| formula | system | theory | remark | result |
|---|---|---|---|---|
| an O vacancy near the interface of SiO2 on GaN(1-100) | 5.4 Å into the amorphous SiO2 from interface 1, at a site bonded to 2 Si | HISS | one site in one model; a metastable level in HSE06; the same calculation in HSE06 missed its lab check | +2/+1 CTL relative to the GaN VBM 2.04 eV; +1/0 CTL relative to the GaN VBM 0.54 eV |
| an N dangling bond (backed by two Si) near the interface of Si3N4 on the polar faces of GaN | 5.3 Å into the amorphous Si3N4 from interface 1, the Ga face, (0001), of GaN against Si3N4 | DFT (r2SCAN) | one site in one model; the same calculation in HSE06 missed its lab check | +1/0 CTL relative to the GaN VBM 1.00 eV; 0/-1 CTL relative to the GaN VBM 1.46 eV |
| Ga-site vacancy with 2 H atoms added, near the interface of Al₂O₃ on (0001) GaN | distance from interface 1 3.4 Å, within GaN, (0001) Ga-face in contact with Al₂O₃ | TASK | one site in one model; includes a wider rearrangement of the stack; an unsure charge correction; the same calculation in HSE06 missed its lab check | +5/+3 CTL relative to the GaN VBM 0.02 eV |